DFT results

near-interface Si dangling bond with three Si back-bonds at SiO2/Si(001) in model 3, 0.8 Å into the Si from interface 2, total charge +1, reaction: Si-H + H in a bond of the channel → bare Si + H2; r2SCAN + harmonic transition-state theory (remark: one path at one site in one model; the H2 is bound to the site; the reactants have a lower arrangement; only H's modes are counted; no tunnelling; the same calculation in HSE06 missed its lab check); KIE (k_H/k_D) of the forward reaction at 125 °C: 2.0; KIE (k_H/k_D) of the forward reaction at 400 °C: 1.7